Computed values

Crystal, Symmetry, Case, Method, Electron affinity χ [eV]
monoclinic GeP, "C2/m, monoclinic", "nanosheet, layer number N = 1", rev-vdW-DF2, 4.20
chalcopyrite AgGaSe2(110) surface, -, t_film = 6.3 Å, HSE06@PBE, 3.94
Sc2Se2Te, R-3m, "sheet, 2 layers", rVV10, 4.74
ferroelectric LiO3Ta(11-20) surface, -, t_film = 10.3 Å, hybrid DFT (HSE06), 2.93